Q: What does DFT-PBEsol give for Mg2InSbN4 (Pmn2_1, no. 31)?
A: The volume is 13.9 Å³ per atom.

Q: What does hybrid DFT (HSE06) give for In2Ga2BNP4 (Cm)?
A: The energy of mixing from Ga4BNP4 and In4BNP4 in the Cm structure is 36.37 meV/atom.

Task: estimate the DFT (r2SCAN) result for Na2CdSnS4 (I-4, no. 82).
Answer: volume 26.7 Å³ per atom

Task: estimate the PET-OMAD-S (machine-learned potential) result for NbCd3 (Pm-3m).
Answer: shear modulus (Hill average) 53.16 GPa, Young's modulus (Hill average) 137.1 GPa, elastic constant C11 159.0 GPa, elastic constant C12 82.83 GPa, elastic constant C44 66.49 GPa and Poisson's ratio (Hill average) 0.289

Q: What does DFT-PBEsol give for Ta3NbRh4In2 (Amm2, no. 38) (+1.6% isotropic strain within the (010) plane) (remark: without LO-TO splitting)?
A: The highest zone-center phonon is 239 cm⁻¹.

Q: What does DFT-PBEsol give for Sc2GaP (R-3m, no. 166)?
A: The elastic Debye temperature is 365.4 K.

Task: estimate the HISS result for Sc2SnSe2S2 (Cm, no. 8).
Answer: hole mass (harmonic mean over directions) 0.387 m_e and energy of mixing from Sc2SnSe4 and Sc2SnS4 in the C2/m structure -0.044 meV/atom

Task: estimate the HISS result for Nb3MoRu2 (Cmmm, no. 65).
Answer: density of states within about 0.2 eV of the Fermi level 0.326 states/eV per atom

Task: estimate the DFT (r2SCAN) result for SrPdCuGe2 (I-4m2, no. 119) (8 GPa).
Answer: lowest optical phonon at the zone centre (negative if imaginary) 58.92 cm⁻¹

Q: What does hybrid DFT (HSE06) give for Rb3K3OS2 (Fmm2, no. 42)?
A: The calculated band gap is 2.40 eV.

Task: estimate the DFT-PBEsol result for Al3InN2PAs (P1, no. 1).
Answer: highest zone-centre vibration of the computed cell 638.7 cm⁻¹ and energy of mixing from In4N2PAs and Al4N2PAs in the I-4 structure -3.655 meV/atom

Task: estimate the PET-OMat-S (machine-learned potential) result for Na4ZnP2 (R-3m, no. 166).
Answer: bulk modulus 24 GPa

Q: What does MS1 give for Cd3ZnS4 (R3m, no. 160)?
A: The volume is 24.2 Å³ per atom.

Q: What does PET-MAD-S 1.6 (machine-learned potential) give for Pd3GeSi2 (P4/mmm, no. 123)?
A: The formation energy is -0.23 eV per atom.

Task: estimate the DFT-PBEsol result for Hf2RhAl3 (R-3m, no. 166).
Answer: phonon-limited resistivity at 300 K 35.9 μΩ cm

Task: estimate the hybrid DFT (HSE06) result for NaAgGa2Te4 (I-4) (-0.75% biaxial strain in the (001) plane).
Answer: lowest optical phonon at the zone centre (negative if imaginary) 28.83 cm⁻¹